DFT results

## tetragonal In5Rh4Fe [P4/mmm]
TM results
density of states N(E) averaged over approximately EF ± 0.2 eV: 0.406 states/eV per atom
DOS spin polarization near EF: -6.19 %
maximum atom-resolved spin moment: 2.144 Bohr magnetons

## YCo3Ni2 [P6/mmm], spins parallel
OFR2 results
density of states N(E) averaged over approximately EF ± 0.2 eV: 1.161 states/eV per atom
DOS spin polarization near EF: -70.64 %
maximum atom-resolved spin moment: 1.525 Bohr magnetons

## tetragonal Cd4SSe2Te [P4/mmm]
DFT-r2SCAN results
density of states N(E) averaged over approximately EF ± 0.2 eV: 0.096 states/eV per atom
Voigt–Reuss–Hill shear modulus: 31.18 GPa
Young's modulus (Voigt–Reuss–Hill average): 80.69 GPa
C11: 105.3 GPa
C12: 48.68 GPa
C13: 42.73 GPa

## Ru2NiAl3 [P4/mmm], on the lattice of Fe2NiAl3
DFT-r2SCAN results
density of states N(E) averaged over approximately EF ± 0.2 eV: 0.462 states/eV per atom

## tetragonal AuNb3 [P4/nmm], on the lattice of Nb3Cu
DFT-HSE06 results
density of states N(E) averaged over approximately EF ± 0.2 eV: 0.652 states/eV per atom

## tetragonal NpS2 [P4/nmm]
r²SCAN+SOC results
density of states N(E) averaged over approximately EF ± 0.2 eV: 1.049 states/eV per atom
maximum atom-resolved spin moment: 3.494 Bohr magnetons
magnitude of the largest atomic orbital magnetic moment: 1.438 Bohr magnetons

## orthorhombic CGe2Si5 [Pmm2]
DFT (LDA) results
density of states N(E) averaged over approximately EF ± 0.2 eV: 0.076 states/eV per atom

## hexagonal InPt2 [P6_3/mmc], -2% biaxial strain in the (0001) plane
DFT-HSE06 results
density of states N(E) averaged over approximately EF ± 0.2 eV: 0.196 states/eV per atom
E_strained − E_unstrained: 18.71 meV atom⁻¹
average in-plane normal stress (+ tensile, − compressive): -9.260 GPa

## cubic CuAu [Pm-3m], -1.2% biaxial strain in the (001) plane
LDA (VWN) results
density of states N(E) averaged over approximately EF ± 0.2 eV: 0.309 states/eV per atom
average band velocity magnitude at EF: 10.63 10⁵ m/s

## HfPdNi2Si4 [Pm]
mBEEF results
density of states N(E) averaged over approximately EF ± 0.2 eV: 0.413 states/eV per atom

## Rh3ReAs4 [Pm]
DFT-r2SCAN results
density of states N(E) averaged over approximately EF ± 0.2 eV: 0.508 states/eV per atom

## tetragonal InZnY2 [P4/mmm]
BEEF-vdW results
density of states N(E) averaged over approximately EF ± 0.2 eV: 0.756 states/eV per atom
average band velocity magnitude at EF: 3.175 10⁵ m/s

## trigonal Pd2SmLiP2 [P-3m1], +2.4% uniaxial strain along [1-100]
BEEF-vdW results
density of states N(E) averaged over approximately EF ± 0.2 eV: 1.461 states/eV per atom
DOS spin polarization near EF: 66.36 %
maximum atom-resolved spin moment: 5.371 Bohr magnetons

## Ti2NbWC3 [Cm]
DFT-r2SCAN results
remark: doubtful: the average over energy may be far from the value at the Fermi level itself, and can even change the other way
density of states N(E) averaged over approximately EF ± 0.2 eV: 0.379 states/eV per atom

## cubic PdCoTi6 [Pm-3]
HSE12s results
density of states N(E) averaged over approximately EF ± 0.2 eV: 0.998 states/eV per atom

## tetragonal Mn2PdFeN [P4/mmm]
rSCAN results
density of states N(E) averaged over approximately EF ± 0.2 eV: 0.267 states/eV per atom
DOS spin polarization near EF: -33.85 %
maximum atom-resolved spin moment: 3.608 Bohr magnetons

## ZrMoSe4 [Cm]
r²SCAN+D3(BJ) results
density of states N(E) averaged over approximately EF ± 0.2 eV: 0.502 states/eV per atom

## ScPt2Sn [Cmcm]
HSE03 results
remark: doubtful
density of states N(E) averaged over approximately EF ± 0.2 eV: 0.273 states/eV per atom

## monoclinic AlPt6Y2 [C2/m], -1.5% biaxial strain in the (001) plane
DFT-PBEsol results
density of states N(E) averaged over approximately EF ± 0.2 eV: 0.458 states/eV per atom
E_strained − E_unstrained: 8.179 meV atom⁻¹
average in-plane normal stress (+ tensile, − compressive): -5.090 GPa

## tetragonal TaS2 [P4_2/mnm]
r²SCAN+D3(BJ) results
density of states N(E) averaged over approximately EF ± 0.2 eV: 0.446 states/eV per atom

## cubic InFe4Ti [F-43m], +0.8% biaxial strain in the (111) plane
WC results
remark: doubtful
density of states N(E) averaged over approximately EF ± 0.2 eV: 0.651 states/eV per atom
DOS spin polarization near EF: 12.22 %
maximum atom-resolved spin moment: 1.796 Bohr magnetons

## hexagonal InBaP [P6_3/mmc]
DFT-HSE06 results
density of states N(E) averaged over approximately EF ± 0.2 eV: 0.365 states/eV per atom

## tetragonal AlPdMg2 [P4/mmm]
DFT-r2SCAN results
density of states N(E) averaged over approximately EF ± 0.2 eV: 0.324 states/eV per atom
average band velocity magnitude at EF: 9.560 10⁵ m/s
Voigt–Reuss–Hill shear modulus: 35.47 GPa
Young's modulus (Voigt–Reuss–Hill average): 93.30 GPa
C11: 98.78 GPa
C12: 73.49 GPa

## tetragonal IrTi2 [I4/mcm]
DFT-r2SCAN results
density of states N(E) averaged over approximately EF ± 0.2 eV: 1.076 states/eV per atom

## cubic SnCd3O [Pm-3m], on the lattice of Ca3SnO
OFR2 results
density of states N(E) averaged over approximately EF ± 0.2 eV: 0.431 states/eV per atom

## tetragonal Pd7Mo [I4/mmm], -2.25% biaxial strain in the (100) plane, other dimensions held
DFT-HSE06 results
density of states N(E) averaged over approximately EF ± 0.2 eV: 0.617 states/eV per atom
E_strained − E_unstrained: 21.34 meV atom⁻¹
average in-plane normal stress (+ tensile, − compressive): -10.89 GPa

## Sn5Si3 [P-4m2]
DFT-PBEsol results
density of states N(E) averaged over approximately EF ± 0.2 eV: 0.141 states/eV per atom
Voigt–Reuss–Hill shear modulus: 25.72 GPa
Young's modulus (Voigt–Reuss–Hill average): 66.79 GPa
C11: 85.88 GPa
C12: 41.73 GPa
C13: 41.22 GPa

## cubic ordered Cd0.75Hg0.25S [Pm-3m]
r²SCAN+D3(BJ) results
density of states N(E) averaged over approximately EF ± 0.2 eV: 0.111 states/eV per atom

## trigonal Ta2HfS2Se4 [P3m1]
r²SCAN+D3(BJ) results
density of states N(E) averaged over approximately EF ± 0.2 eV: 0.577 states/eV per atom

## trigonal Sn4CuInNi2 [P-3m1]
v2-sregTM results
density of states N(E) averaged over approximately EF ± 0.2 eV: 0.422 states/eV per atom

## Ca3ZnO [Pm-3m]
optB86b-vdW results
density of states N(E) averaged over approximately EF ± 0.2 eV: 0.656 states/eV per atom
C44: 41.57 GPa

## Heusler Co2FeGe [Fm-3m], +2% biaxial strain in the (001) plane
DFT (LDA) results
remark: doubtful: the average over energy may be far from the value at the Fermi level itself, and can even change the other way
density of states N(E) averaged over approximately EF ± 0.2 eV: 1.246 states/eV per atom